DFT results

ωB97M-V/C-PCM//B3LYP-D4 gives Si(CH$_2$Cl)(CH$_3$)$_2$-OSiH$_3$ (cluster model of a silylated oxide or low-k film) undergoing Si-O bond cleavage by H$_3$PO$_4$ in water (direct mechanism with no adduct intermediate, 3 additional explicit waters, etchant concentration 1 mol/L) (remark: this method missed its lab check) a G$_{rel}$ of the reactant complex (RC) at 25 °C, with the infinitely separated reactants set to zero of 33.4 kJ mol⁻¹, a free-energy barrier from the separated reactants for forming one Si–O bond and cleaving another Si–O bond with 3 hydrogen transfers at 25 °C of 107.4 kJ mol⁻¹ and a G(product complex) − G(separated reactants) at 25 °C of 19.1 kJ mol⁻¹.